At the HSE06 ΔSCF on r²SCAN+rVV10 geometries level, a Sn atom (in a molecule with no bond to the surface; bonded to 4 N) of intact adsorbed Sn(NMe2)4 on (0001)-oriented β-Si3N4 with surface concentrations of 6.0 × 10¹⁴ NH2/cm² and 6.0 × 10¹⁴ NH/cm² (at a coverage of 0.67/nm²) (remark: its lab check passed, but had no case like this; its calibration, in a metal, may not carry over) shows an EB(Sn 3d5/2) (adsorbate-free surface E_vac = 0, calibrated to one experimental line) of 491.19 eV.
According to r²SCAN ΔSCF on r²SCAN+rVV10 geometries, a Sn atom (in C6H18N3Sn; bonded to 3 N, and to 2 O of the surface) of the adsorbed product of the step O-H* + Sn(NMe2)4 → O-Sn(NMe2)3* + HNMe2 on hydroxylated wurtzite ZnO(10-10) (OH_t 3.0 nm⁻², OH_br 3.0 nm⁻², H2O 3.0 nm⁻²) (at a coverage of 0.75/nm²) (remark: its lab check passed, but had no case like this; its calibration, in a metal, may not carry over; the product may have lower forms) has an EB(Sn 3d5/2) (adsorbate-free surface E_vac = 0, calibrated to one experimental line) of 491.02 eV.
According to RPBE ΔSCF on r²SCAN+rVV10 geometries, a Sn atom (bonded to Ir of the surface) of intact adsorbed SnCl4 on clean (111) surface of iridium (at a coverage of 0.98/nm²) (remark: its lab check passed, but had no case like this; partly dissociated, with a bond stretched by over 18%; its calibration, in a metal, may not carry over; at best metastable, as a reacted form is lower) has a Sn 3d5/2 BE (vs. EF, one-point calibration to experiment) of 485.20 eV.
At the PBEsol ΔSCF on r²SCAN+rVV10 geometries level, a surface Sn atom (bonded to 5 O, and to O of the adsorbate; 2.0 Å below the adsorbate-free surface's top heavy atom) beside the adsorbed product of the step OH* + MeSO3H → O3SMe* + H2O on hydroxylated rutile SnO2(110) (OH_t 4.7 nm⁻², OH_br 4.7 nm⁻²) (at a coverage of 0.78/nm²) (remark: its lab check passed, but had no case like this; its calibration, in a metal, may not carry over; the product may have lower forms) shows an EB(Sn 3d5/2) (adsorbate-free surface E_vac = 0, calibrated to one experimental line) of 492.09 eV.